Calculated properties

crystal; symmetry; system; functional; remark; formation enthalpy [eV]
Ga3P2As; Pmn21; neutral interstitial phosphorus, 24-atom supercell, referenced to the pure elements; DFT-PBEsol; -; 3.10
Sr4GeSeI2; P2/m; neutral selenium vacancy defect, 32-atom supercell, referenced to the pure elements; DFT (r2SCAN); -; 5.01
Ta6NbVC4; P3m1; neutral V-on-Nb antisite, 48-atom cell, from the pure elements; DFT-PBEsol; -; 0.27
ScHfSb; P4/nmm; neutral interstitial scandium, 24-atom supercell, referenced to the pure elements; TM; doubtful: it includes the strain energy of another functional's geometry; 2.67
Ba4RhO; P2/m; neutral interstitial rhodium, 24-atom supercell, referenced to the pure elements; DFT-PBEsol; -; 0.15
MgCu2; P63/mmc; neutral magnesium vacancy defect, 36-atom supercell, Cu-rich conditions; PET-MAD-S 1.6 (machine-learned potential); -; 1.48
HfCoPtIn; R3m; neutral hafnium antisite on the cobalt site, 32-atom supercell, referenced to the pure elements; hybrid DFT (HSE06); doubtful: it includes the strain energy of another functional's geometry; 2.79
Sr2Rh3PdGe4; P-4m2; neutral rhodium vacancy defect (5-fold site), 30-atom supercell, referenced to the pure elements; r²SCAN+SOC; doubtful: it includes the strain energy of another functional's geometry; 1.49
SrCuMnSe3; P21/m; neutral Mn-on-Cu antisite, 24-atom cell, from the pure elements; r²SCAN+rVV10; doubtful: it includes the strain energy of another functional's geometry; -1.17
BaPtTe; P63/mmc; neutral Pt vacancy, 24-atom cell, from the pure elements; DFT-PBEsol; -; 0.08
Nb3Mo3Al2C4; P3m1; neutral Al interstitial, 48-atom cell, from the pure elements; optB88-vdW; doubtful: it includes the strain energy of another functional's geometry; 2.36
Sc3Ni8In; P3m1; neutral scandium vacancy defect (next to 12 Ni and 4 Sc), 36-atom supercell, referenced to the pure elements; r²SCAN+rVV10; -; 2.75
TiMoAl6; P4/mmm; neutral titanium vacancy defect, 32-atom supercell, referenced to the pure elements; DFT (r2SCAN); -; 3.07
V3Mo5N8; P2/m; neutral vanadium vacancy defect (site 1 of 2), 32-atom supercell, referenced to the pure elements; optB88-vdW; doubtful: it includes the strain energy of another functional's geometry; 1.89
NbPtGe; P21/m; neutral platinum vacancy defect (next to 4 Ge), 36-atom supercell, referenced to the pure elements; DFT (r2SCAN); -; 1.38
Cs2PdH4; P42/mnm; neutral hydrogen vacancy defect (site 2 of 2), 28-atom supercell, referenced to the pure elements; hybrid DFT (HSE06); -; 1.15
CdZn7S7Se; P3m1; neutral S vacancy (site 4 of 7), 48-atom cell, from the pure elements; DFT-PBEsol; -; 3.86
Hf4NbN4; I4/m; neutral interstitial hydrogen, 36-atom supercell, referenced to the pure elements; hybrid DFT (HSE06); doubtful: it includes the strain energy of another functional's geometry; -0.53
Al6BP7; R3m; neutral aluminum vacancy defect (site 2 of 6), 42-atom supercell, referenced to the pure elements; DFT-PBEsol; -; 4.68
In4Ga3PAs6; P1; neutral indium vacancy defect (site 1 of 4), 28-atom supercell, referenced to the pure elements; BLYP; doubtful: it includes the strain energy of another functional's geometry; 2.62
La8GeSe7; I4/mmm; neutral interstitial hydrogen, 32-atom supercell, referenced to the pure elements; SevenNet-l3i5 (machine-learned potential); -; -0.30
Cs2SrSn2Se4; C2/m; neutral tin antisite on the selenium site (7-fold site), 27-atom supercell, referenced to the pure elements; r²SCAN+D3(BJ)-ATM; -; 3.62
CdHgZn4S6; P3m1; neutral sulfur vacancy defect (site 1 of 6), 36-atom supercell, referenced to the pure elements; MACE-MPA-0+D3(BJ) (machine-learned potential); -; 1.32
Ta2Mo2S3Se5; P3m1; neutral selenium vacancy defect (site 1 of 5), 48-atom supercell, referenced to the pure elements; DFT (LDA); doubtful: it includes the strain energy of another functional's geometry; 3.39